| formula | space group | functional | result | experiment |
|---|---|---|---|---|
| tetragonal Sc-Mg-Cu compound ScMg2Cu | #139 | r2SCAN | mass density 3.34 g/cm³; formation energy with respect to competing phases 17 meV per atom; cohesive energy 2.96 eV/atom; D(E_F) 0.70 per eV per atom | - |
| cubic tin vanadium oxide SnV2O7 | #205 | r2SCAN | mass density 3.27 g/cm³; formation energy with respect to competing phases 0 meV per atom; cohesive energy 5.54 eV/atom | - |
| hexagonal manganese niobium selenide MnNb3Se8 | #187 | r²SCAN+rVV10 | mass density 6.08 g/cm³; formation energy with respect to competing phases 32 meV per atom; cohesive energy 4.68 eV/atom; D(E_F) 0.35 per eV per atom | - |
| orthorhombic strontium thulium sulfide SrTm2S4 | #62 | r2SCAN | mass density 5.53 g/cm³; formation energy with respect to competing phases -49 meV per atom | density 5.58 g/cm³ (CaFe2O4 type, X-ray density) |
| trigonal Zr-Pd-In compound ZrPd3In2 | #164 | r²SCAN+rVV10 | mass density 10.10 g/cm³; formation energy with respect to competing phases 17 meV per atom; cohesive energy 4.77 eV/atom; D(E_F) 0.51 per eV per atom | - |
| Ca2Pd3Ge | R-3m | r2SCAN | mass density 6.99 g/cm³; formation energy with respect to competing phases -17 meV per atom; cohesive energy 4.20 eV/atom; D(E_F) 0.26 per eV per atom | - |
| Sr2Sb2O7 | Imma | r2SCAN | mass density 5.87 g/cm³; formation energy with respect to competing phases -52 meV per atom; cohesive energy 4.93 eV/atom | - |
| hexagonal Sc-Tl compound Sc5Tl4 | #193 | r2SCAN | mass density 8.24 g/cm³; formation energy with respect to competing phases 2 meV per atom; cohesive energy 3.53 eV/atom; D(E_F) 0.65 per eV per atom | - |
| orthorhombic B4Se7Sr | #31 | r2SCAN | mass density 4.89 g/cm³; formation energy with respect to competing phases 40 meV per atom; cohesive energy 4.22 eV/atom | - |
| cubic erbium titanium oxide Er2Ti2O7 | #227 | r²SCAN+rVV10 | mass density 7.19 g/cm³; formation energy with respect to competing phases -17 meV per atom | density 7000 kg/m³ |
| monoclinic titanium vanadium oxide Ti2VO5 | #9 | r²SCAN+U | mass density 4.41 g/cm³; formation energy with respect to competing phases 29 meV per atom | - |
| monoclinic indium gallium telluride InGaTe3 | #9 | r²SCAN+rVV10 | mass density 5.62 g/cm³; formation energy with respect to competing phases 3 meV per atom; cohesive energy 3.04 eV/atom | - |